First-principles data

hybrid DFT (HSE06) predicts that C12H11NO7 (P-1) has a calculated least direct gap of 3.60 eV and a calculated band gap with spin-orbit coupling of 3.60 eV.
DFT (r2SCAN) gives LaY2Cu3 (P4/mmm, no. 123) a unscreened plasma energy of free electrons of 4.92 eV, a least unscreened plasma energy over polarisations of 4.07 eV, a lowest plasmon of 10.25 eV, a plasmonic quality −ε1/ε2 at 633 nm of 0.38, a sunlight absorbed by an opaque piece of 39 % and a daylight through a 10 nm film of 43 %.
r2SCAN+rVV10 predicts that Ni3IrTe8 (C2/m, no. 12) has a shear modulus of 28.1 GPa, a Young's modulus of 71.5 GPa, a Poisson ratio of 0.27, a density of 8.28 g/cm³, a hydrostatic bulk modulus of 45.1 GPa and a universal anisotropy index of 2.0.
DFT (r2SCAN) gives TiFePdGa (F-43m, no. 216) an interband ε2 (3 eV) of 16 and an interband ε2 (5 eV) of 8.4.
r2SCAN+rVV10 gives C7H8ClN3O4 (Cc) a shear modulus of 6.5 GPa, a Young's modulus of 17.1 GPa, a Poisson ratio of 0.31, a density of 1.70 g/cm³, a hydrostatic bulk modulus of 14.0 GPa and a universal anisotropy index of 2.8.
hybrid DFT (HSE06) predicts that Ca2FeN2 (C2/m, no. 12) has a calculated least direct gap of 1.65 eV.
DFT (r2SCAN) gives La3RhGa3Si2 (P-62m, no. 189) a volume of 22 Å³ per atom.
r2SCAN+rVV10 gives Bi2PdF8 (C2/m, no. 12) an elastic constant (C44) of 55.2 GPa, an elastic constant (C55) of 29.9 GPa, an elastic constant (C66) of 39.2 GPa, an elastic constant (C15) of -27.2 GPa, an elastic constant (C25) of -8.7 GPa and an elastic constant (C35) of -17.1 GPa.
DFT (r2SCAN) gives Pr2ScRhO6 (P2_1/c, no. 14) an electron mass (at 3° from the normal to the ab plane) of 0.75 m_e, an electron mass (at 3° from a) of 1.5 m_e and an electron mass (along b) of 1.6 m_e.
r2SCAN+rVV10 gives La8SiTe4S3 (R-3m, no. 166) an interband ε2 (0.5 eV) of 54, an interband ε2 (0.75 eV) of 18, an interband ε2 (1 eV) of 20, an interband ε2 (1.25 eV) of 8.5, an interband ε2 (1.5 eV) of 5.4 and an interband ε2 (2 eV) of 3.8.
r2SCAN+U predicts that In2CrSbO8 (Cmmm, no. 65) has a distance to the next valence band of its spin of 0.13 eV.
DFT (r2SCAN) predicts that YNi2Sn (Fm-3m, no. 225) has a reflectance (450 nm) of 38 %, a reflectance (550 nm) of 46 %, a reflectance (633 nm) of 57 % and a reflectance (650 nm) of 58 %.